Simulation summary

Within HSE06 hybrid DFT, RbLaReTcO6 in C2/m is found to have a theoretical band gap of 1.80 eV.

MgMoO in P21/m (spin polarization neglected) was studied in r2SCAN meta-GGA, where its theoretical band gap equals 0.00 eV.

Within r2SCAN meta-GGA, SrLa3SbSe4 in P21/m is found to have a theoretical band gap of 0.00 eV.

CoScVS4 in Cm was studied in r2SCAN+rVV10, where its theoretical band gap equals 0.72 eV.